Simulation summary

## GeAs (No. 160)
r2SCAN+rVV10 results
colour CIELAB (L*): 70
colour CIELAB (a*): 0.00
colour CIELAB (b*): -7
colour CIELAB (C*): 7

## Sr2PdO4 (I4/mmm)
r2SCAN results
colour CIELAB (L*): 51
colour CIELAB (a*): 13
colour CIELAB (b*): 11
colour CIELAB (C*): 17